First-principles data

Compound, Space group, Functional, Formation energy [eV per atom], expt.
4H-SnS2, P63mc, r2SCAN+rVV10, -0.52, SnS2 (P-3m1): formation enthalpy -40 kcal/mol (298 K)
AgAs2, P21/c, r²SCAN, 0.03, -
MgCoRhS4, Imma, r²SCAN, -0.83, -
Ti8NbGa2SbH3, "P4/mmm, tetragonal", r²SCAN, -0.43, -
Bi3SiS6, "Cmc21, orthorhombic", r2SCAN+rVV10, -0.43, -
CsPaO3, "Pm-3m, cubic", HSE06, -3.16, -
RbCuTeS3, "Pmn21, orthorhombic", r2SCAN+rVV10, -0.52, -
Ta16B15, Cmcm, r²SCAN, -0.86, -
CuCd2GaS4, "Cm, monoclinic", r²SCAN, -0.69, -
SrLa4Pb2GeBi, C2/m, r²SCAN, -0.90, -
pyrite-type MgTe2, -, HSE06, -0.72, -
TlBi2AuTe4, "R-3m, rhombohedral", r2SCAN+rVV10, -0.20, -
2H delafossite YCuO2, -, r2SCAN+U, -2.67, -
Be3V2O8, "R3, rhombohedral", r²SCAN, -2.67, -
TiGeVO6, "Pna21, orthorhombic", r2SCAN+U, -2.54, -
AlB3N4, "P-43m, cubic", HSE06, -1.03, -